Calculated properties

formula  symmetry  system  functional  remark  result
CuKCs₄O₂Te  P4/mmm  -  PBEsol  -  formation energy from the elements -1.1 eV atom⁻¹
ZrHf₃C₂  C2/m  -  OFR2  doubtful: it includes the strain energy of another functional's geometry  formation energy from the elements -0.8 eV atom⁻¹
Al₆VTa  Amm2  -  PBEsol  -  DOS near EF (about ±0.4 eV) 0.246 states/eV per atom; ΔE relative to the P4/mmm configuration 1.567 meV atom⁻¹
Mo₆NbTa₂  C2/m  -  LDA (VWN)  -  DOS near EF (about ±0.2 eV) 0.499 states/eV per atom
C₄H₆N₄O₃Se₂  P1̄  in the C₄H₆N₄O₃S₂ lattice  r2SCAN+D3(BJ)  -  average nearest-neighbor distance 1.259 angstrom; avg. 1NN shell distance (Se site) 1.777 angstrom
RhPS  Pmn21  -  sX-LDA  -  calculated minimum direct band gap 1.566 eV
FeRh2In  P4/mmm  spins parallel  LDA  -  DOS near EF (about ±0.4 eV) 0.915 states/eV per atom; DOS spin polarization near EF -63.63 %; maximum local spin moment 3.199 Bohr magnetons
ScFe2Ga4  I4/mmm  -  PBEsol+DMFT  -  calculated band gap 0.0 eV